{"compound": "Cl6 Cs2 Mn1", "space_group": "#225", "method": "PBEsol+SOC", "calculated band gap [eV]": 1.4}
{"compound": "yttrium(III) selenide(10-11)", "space_group": "#167", "system": "11.7 Å film", "method": "HSE06", "calculated band gap [eV]": 2.7}
{"compound": "OsAl2", "space_group": "I4/mmm", "system": "(001) surface, 4.1 Å film", "method": "rSCAN", "calculated band gap [eV]": 0.0}
{"compound": "In2 Rh2 Sn1(100)", "space_group": "#127", "system": "10.6 Å film", "method": "HSE06", "calculated band gap [eV]": 0.0}
{"compound": "Ru1 Sc2 Zn2", "space_group": "#139", "method": "BEEF-vdW", "calculated band gap [eV]": 0.0}
{"compound": "ordered TaTe1.25S0.75", "space_group": "#6", "method": "rev-vdW-DF2", "calculated band gap [eV]": 0.0}
{"compound": "Al2 In2 N1 P3(11-20)", "space_group": "#156", "system": "9.6 Å film", "method": "HSE06", "calculated band gap [eV]": 1.6}
{"compound": "NiBi2", "space_group": "Pa-3", "system": "(001) surface, 9.7 Å film", "method": "LDA", "calculated band gap [eV]": 0.0}
{"compound": "Ir1 Ru3(11-20)", "space_group": "#187", "system": "8.1 Å film", "method": "r2SCAN", "calculated band gap [eV]": 0.0}
{"compound": "Cl1 Mn1 O3 Sr2(100)", "space_group": "#129", "system": "9.6 Å film", "method": "r2SCAN+rVV10", "calculated band gap [eV]": 0.0}
{"compound": "Bi1 Ge2 Sb3 Te8", "space_group": "#6", "method": "r2SCAN+rVV10", "calculated band gap [eV]": 0.4}
{"compound": "As2 Ca1 Y2(101)", "space_group": "#127", "system": "10.5 Å film", "method": "r2SCAN", "remark": "doubtful: the gap is so narrow that the bands may be crossed or inverted", "calculated band gap [eV]": 0.0}
{"compound": "Ag1 Ni2 Sn1", "space_group": "#40", "method": "PBEsol", "calculated band gap [eV]": 0.0}
{"compound": "K2CdGeO4", "space_group": "I-4", "system": "(100) surface, 8.8 Å film", "method": "HISS", "calculated band gap [eV]": 4.4}
{"compound": "Ga2 In4 Sr3(010)", "space_group": "#12", "system": "7.3 Å film", "method": "HSE06", "calculated band gap [eV]": 0.0}
{"compound": "BaCuSi", "space_group": "P-6m2", "system": "(11-20) surface, 6.2 Å film", "method": "HSE06", "calculated band gap [eV]": 0.0}